DFT results

compound  space group  case  functional  remark  result
C6H5NO2  P-1  at 0.5 GPa  r²SCAN+rVV10  -  calculated smallest valence-to-conduction band gap at the same k-point 3.592 eV
Be2ZnS2Se  Cmc2_1, No. 36  -  r²SCANh  -  calculated smallest valence-to-conduction band gap at the same k-point 4.592 eV
C20H18  C2, No. 5  pressurized to 1.5 GPa  PBE0  -  calculated smallest valence-to-conduction band gap at the same k-point 4.779 eV
Ag2ZnSiSSe3  Cm, No. 8  biaxially strained by -2.4% in the (001) plane  LAK  -  calculated smallest valence-to-conduction band gap at the same k-point 1.738 eV
ZrPdPb  F-43m, No. 216  in the unit cell of TiPdPb  SOGGA11-X  -  calculated smallest valence-to-conduction band gap at the same k-point 2.760 eV
Au3PSe4  Pmn21  -  HSE06 hybrid DFT  -  calculated smallest valence-to-conduction band gap at the same k-point 0.765 eV
YAlO2S  P4mm, No. 99  biaxially strained by -1.2% in the (001) plane  LAK  -  calculated smallest valence-to-conduction band gap at the same k-point 4.275 eV
C34H44  P-1, No. 2  pressurized to 3 GPa  SCC-DFTB+LJ (tight binding)  -  calculated smallest valence-to-conduction band gap at the same k-point 1.786 eV
K4Na2AsBi  P-6m2, No. 187  -  r2SCAN meta-GGA  -  calculated smallest valence-to-conduction band gap at the same k-point 0.394 eV
Ca2Si3O8  C2/m, No. 12  in the unit cell of Ca2Ge3O8  DD-RSH-CAM  -  calculated smallest valence-to-conduction band gap at the same k-point 7.683 eV
ZrSiC2  P3m1, No. 156  biaxially strained by +1.5% in the (0001) plane  GGA-PBEsol  -  calculated smallest valence-to-conduction band gap at the same k-point 0.491 eV
Sr2CdZnO2Se2  P3m1, No. 156  -  HSE06 hybrid DFT  -  calculated smallest valence-to-conduction band gap at the same k-point 2.579 eV; directionally averaged hole effective mass (harmonic mean) 0.464 m_e; Voigt–Reuss–Hill shear modulus 27.15 GPa; modulus of elasticity (Hill average) 70.37 GPa; C11 100.7 GPa; C12 44.66 GPa
Ce2ZrO6  P-3m1, No. 164  -  HSE06 hybrid DFT  -  calculated smallest valence-to-conduction band gap at the same k-point 3.504 eV
HI3  P2_1/m, No. 11  -  DFT-LDA  doubtful: the gap is so narrow that the bands may be crossed or inverted  calculated smallest valence-to-conduction band gap at the same k-point 0.062 eV
C18H18Cl2N2O2  P-1, No. 2  under biaxial strain of -3% in the (010) plane, other dimensions fixed  B3PW91  -  calculated smallest valence-to-conduction band gap at the same k-point 4.239 eV
In6TaVO8  Pmm2, No. 25  biaxially strained by +0.8% in the (001) plane  HSE06 hybrid DFT  -  calculated smallest valence-to-conduction band gap at the same k-point 2.315 eV; E_strain 0.380 meV atom⁻¹; mean in-plane normal stress in the tension-positive convention 0.453 GPa